Simulation summary

Task: estimate the hybrid DFT (HSE06) result for intermetallic MnFePtCo (Imm2) (uniaxial strain ∥ [100]: -1.2%) (remark: doubtful: it relaxed to a cell whose proportions differ from the given one's by over 8%).
Answer: cell volume per atom 14 Å³/atom

Q: What does DFT-PBEsol give for intermetallic Mn3Ir13 (Amm2) (remark: not the ground state)?
A: The polycrystalline longitudinal elastic wave velocity vl is 5.403 km/s, the transverse wave speed cT in a polycrystalline solid is 3.225 km/s and the elastic Debye temperature θD is 445.1 K.

Task: estimate the r2SCAN+rVV10 result for Ca2NiCu3Ga4 (P-4m2).
Answer: calculated band gap 0.0 eV

Q: What does hybrid DFT (HSE06) give for CsGeTaS5 (P-1)?
A: The calculated band gap is 1.8 eV.
Experiment gives CsGeTaS5 (triclinic) a band gap of 1.99 eV.